When BeO (space group P63/m) (at 300 K) is calculated with r2SCAN meta-GGA, the lattice contribution to the thermal conductivity parallel to a is 57 W m⁻¹ K⁻¹, the lattice thermal conductivity along [010] is 57 W m⁻¹ K⁻¹ and the lattice thermal conductivity along [001] is 140 W m⁻¹ K⁻¹. As measured, BeO (P63mc) has a thermal conductivity of 209 W/(m K) (311 K). As measured, BeO (bromellite, P63mc) has a thermal conductivity of 370 W/(m K) (in the basal plane).
When YMn2O5 (space group Pbam) (at 600 K) is calculated with r²SCAN+U, the lattice component of thermal conductivity (κ$_{l}$) is 5.3 W m⁻¹ K⁻¹, the lattice thermal conductivity κ$_{l}$ in the absence of isotopic disorder is 5.3 W m⁻¹ K⁻¹, the phonon thermal conductivity for a grain size of 100 nm is 4.0 W m⁻¹ K⁻¹, the lattice heat diffusivity is 1.5 mm²/s, the constant-volume volumetric heat capacity ρc_v is 3.47 MJ/(m³ K) and the mode-heat-capacity-weighted average anharmonic linewidth as a percentage of frequency is 2.3.
We ran r2SCAN meta-GGA on BaZr4(PO4)6 (space group R-3) (at 300 K) and found that its lattice contribution to the thermal conductivity parallel to a is 1.1 W m⁻¹ K⁻¹, its lattice thermal conductivity along [010] is 1.1 W m⁻¹ K⁻¹ and its lattice thermal conductivity along [001] is 1.2 W m⁻¹ K⁻¹.
When barium iron titanium oxide (Ba$_{3}$Fe$_{2}$TiO$_{9}$) (space group P6$_{3}$mc) (at 300 K) is calculated with r²SCAN+U, the lattice contribution to the thermal conductivity parallel to a is 3.1 W m⁻¹ K⁻¹, the lattice thermal conductivity along [010] is 3.1 W m⁻¹ K⁻¹ and the lattice thermal conductivity along [001] is 3.7 W m⁻¹ K⁻¹.